Al3B8Mg (P6/mmm) was studied in r2SCAN, with independent particles, where its film's extinction coefficient k at 193 nm equals 2.43, its film's refractive index n at 193 nm equals 2.67 and its thickness for an optical density of 3 at 193 nm equals 42 nm.
Pt3Ge2Te (Pnma) was studied in r2SCAN, with independent particles, where its film's extinction coefficient k at 193 nm equals 2.06, its film's refractive index n at 193 nm equals 1.56 and its thickness for an optical density of 3 at 193 nm equals 53 nm.
Within r2SCAN+U with the gap of HSE06, with independent particles, copper(II) orthovanadate (Cu3V2O8) (P21/c) is found to have a film's extinction coefficient k at 193 nm of 1.14 and a film's refractive index n at 193 nm of 2.46.
Ba2ReH7 (Fmm2) was studied in r2SCAN with the gap of HSE06, with independent particles, where its film's extinction coefficient k at 193 nm equals 0.68 and its film's refractive index n at 193 nm equals 2.61.
Cu5SnY12 (Immm) was studied in r2SCAN, with independent particles, where its film's extinction coefficient k at 193 nm equals 1.50, its film's refractive index n at 193 nm equals 1.09 and its thickness for an optical density of 3 at 193 nm equals 75 nm.
Within r2SCAN, with independent particles, Mn2BeB (Amm2) is found to have a film's extinction coefficient k at 193 nm of 2.04, a film's refractive index n at 193 nm of 1.81 and a thickness for an optical density of 3 at 193 nm of 52 nm.
Al2Ga3In3Mg8N16Sr4 (Pm) was studied in r2SCAN with the gap of HSE06, with independent particles, where its film's extinction coefficient k at 193 nm equals 1.17 and its film's refractive index n at 193 nm equals 2.21.
Within r2SCAN with the gap of HSE06, with independent particles, Cd5Nd2S8 (P2/m) is found to have a film's extinction coefficient k at 193 nm of 1.37 and a film's refractive index n at 193 nm of 2.46.
Al4IrMn (Pmmm) was studied in r2SCAN, with independent particles, where its film's extinction coefficient k at 193 nm equals 2.81, its film's refractive index n at 193 nm equals 1.81 and its thickness for an optical density of 3 at 193 nm equals 38 nm.
Within r2SCAN, with independent particles, MoN2Ni (P63/mmc) is found to have a film's extinction coefficient k at 193 nm of 2.19, a film's refractive index n at 193 nm of 2.29 and a thickness for an optical density of 3 at 193 nm of 47 nm.
LuPt6Y (Fm-3m) was studied in r2SCAN, with independent particles, where its film's extinction coefficient k at 193 nm equals 2.10 and its film's refractive index n at 193 nm equals 1.32.
yttrium scandate (YScO3) (Ibca) was studied in r2SCAN with the gap of HSE06, with independent particles, where its film's extinction coefficient k at 193 nm equals 0.31 and its film's refractive index n at 193 nm equals 2.79.
Within r2SCAN, with independent particles, AlEr4 (I4/mmm) is found to have a film's extinction coefficient k at 193 nm of 1.50 and a film's refractive index n at 193 nm of 1.13.
BiBr6La (P-6) was studied in r2SCAN with the gap of HSE06, with independent particles, where its film's extinction coefficient k at 193 nm equals 0.92 and its film's refractive index n at 193 nm equals 1.73.
Al3Ti4Ta2NbO20 (Cm) was studied in r2SCAN with the gap of HSE06, with independent particles, where its film's extinction coefficient k at 193 nm equals 1.18 and its film's refractive index n at 193 nm equals 2.18.
Within r2SCAN with the gap of HSE06, with independent particles, MgN2SrZn (P3) is found to have a film's extinction coefficient k at 193 nm of 1.19 and a film's refractive index n at 193 nm of 2.19.
Ba11FH24KO3OsRu3 (Pm) was studied in r2SCAN with the gap of HSE06, with independent particles, where its film's extinction coefficient k at 193 nm equals 1.24 and its film's refractive index n at 193 nm equals 2.25.
Within r2SCAN with the gap of HSE06, with independent particles, AlCl2Se2Y (P2/c) is found to have a film's extinction coefficient k at 193 nm of 1.07 and a film's refractive index n at 193 nm of 2.56.
Within r2SCAN with the gap of HSE06, with independent particles, iron germanium sulfide (Fe2GeS4) (P-42m) is found to have a film's extinction coefficient k at 193 nm of 1.01 and a film's refractive index n at 193 nm of 2.17.
Within r2SCAN, with independent particles, Hf3InB4 (P-6m2) is found to have a film's extinction coefficient k at 193 nm of 1.89, a film's refractive index n at 193 nm of 1.98 and a thickness for an optical density of 3 at 193 nm of 56 nm.
S4Se6Si4Sn (I-4) was studied in r2SCAN with the gap of HSE06, with independent particles, where its film's extinction coefficient k at 193 nm equals 1.27 and its film's refractive index n at 193 nm equals 2.31.
N9Sn3VZn5 (P21) was studied in r2SCAN with the gap of HSE06, with independent particles, where its film's extinction coefficient k at 193 nm equals 1.39 and its film's refractive index n at 193 nm equals 2.25.
Within r2SCAN with the gap of HSE06, with independent particles, tetragonal barium peroxide is found to have a film's extinction coefficient k at 193 nm of 0.05 and a film's refractive index n at 193 nm of 2.12.
Within r2SCAN, with independent particles, Ba4InO (Cmcm) is found to have a film's extinction coefficient k at 193 nm of 0.90 and a film's refractive index n at 193 nm of 0.82.